* barium metal (space group Im-3m, No. 229): PBE bulk modulus 9 GPa [expt.: bulk modulus 9.61 GPa (298 K)]
* Mo6Cu7 (space group R-3m, No. 166), (0001)-plane biaxial strain: +3%: PBEsol lattice constant a 4.917 Å, lattice constant c 25.18 Å, density 9.643 g/cm³, mean distance to the nearest neighbour 2.459 Å, shortest distance from Mo to its first shell of neighbours 2.356 Å, longest distance from Mo to its first shell of neighbours 3.080 Å
* HfTi3O8 (space group C222, No. 21), uniaxial [100] strain of +2.25%: PBEsol electron effective mass 0.65 m_e
* Fe3Co2Pd5 (space group C2/m, No. 12), (100)-plane biaxial strain: -0.8%: PBE lattice constant a 13.78 Å, lattice constant b 3.763 Å, lattice constant c 5.325 Å, density 10.04 g/cm³, mean distance to the nearest neighbour 2.649 Å, shortest distance from Co to its first shell of neighbours 2.651 Å
* La2FeAlO6 (space group C2/m): PBE shortest distance from Al to its first shell of neighbours 1.924 Å, longest distance from Al to its first shell of neighbours 1.936 Å
* molybdenum diselenide, two-dimensional structure: LDA electron affinity 3.96 eV
* WAg (space group Cmmm, No. 65): revPBE density of states within about 0.2 eV of the Fermi level 0.665 states/eV per atom, mean Fermi velocity 5.797 10⁵ m/s
* VNiP (space group F-43m, No. 216), under +1.2% shear between [001] and [110]: PBEsol density of states within about 0.2 eV of the Fermi level 0.876 states/eV per atom, mean Fermi velocity 1.806 10⁵ m/s, spin polarisation near the Fermi level 57.96 %, largest spin moment on one atom 1.309 μB, energy relative to the unstrained cell 0.249 meV/atom, shear stress 0.533 GPa
* CoPtCu (space group I4mm, No. 107): EAM (force field) bulk modulus 173 GPa
* bismuth fluoride (space group Pm-3m, No. 221): r2SCAN elastic constant C44 6.30 GPa, Poisson's ratio (Hill average) 0.353
* Bi3As5 (space group R3m, No. 160): MACE-MPA-0 (machine-learned potential) (remark: doubtful: it relaxed to a cell whose proportions differ from the given one's by over 8%) volume 28.1 Å³/atom
* ScPb2NbO6 (space group Pmm2, No. 25), (010)-plane biaxial strain: -3%: PBE (remark: doubtful) electron effective mass 0.77 m_e
* Sc5N4P (space group C2/m, No. 12): PET-OMAD-S (machine-learned potential) (remark: without LO-TO splitting) highest zone-center phonon 571 cm-1
* cadmium(II) bromide, two-dimensional structure, in the HgBr2 lattice: LDA electron affinity 4.24 eV
* W4As3Te2Cl3 (space group Pm, No. 6): optB86b-vdW density of states within about 0.4 eV of the Fermi level 0.478 states/eV per atom
* ReMoS2Se2 (space group P-6m2, No. 187): PBE+D3(BJ) density of states within about 0.2 eV of the Fermi level 0.453 states/eV per atom, spin polarisation near the Fermi level 13.56 %, largest spin moment on one atom 0.408 μB
* LiLaV2O7 (space group I-4m2, No. 119), uniaxial [110] strain of +2%: r2SCAN mean transverse strain -0.908 %
* AgCuCl2 (space group P3m1): PBE0 calculated smallest direct gap 2.754 eV
* W4S7Se (space group P3m1, No. 156): GFN1-xTB (tight binding) volume 17.3 Å³/atom
* SnGeSi14 (space group P-42m, No. 111): GFN1-xTB (tight binding) (remark: without LO-TO splitting) highest zone-center phonon 462 cm-1
* HfSiC2 (space group R3m), +1% biaxial strain in the (0001) plane: HSE06@PBE calculated band gap 2.09 eV
* Mn3AlB (space group Pm-3m, No. 221), under 10 GPa pressure: r2SCAN (remark: doubtful) volume 12.0 Å³/atom
* InGaAlP3 (space group P3m1, No. 156): PET-OMat-S (machine-learned potential) elastic constant C44 35.30 GPa
* MgAgZnSn (space group F-43m): PBEsol density 6.834 g/cm³, mean distance to the nearest neighbour 2.922 Å, lattice constant a 6.749 Å, mean distance from the Zn site to its 8 nearest neighbours 2.922 Å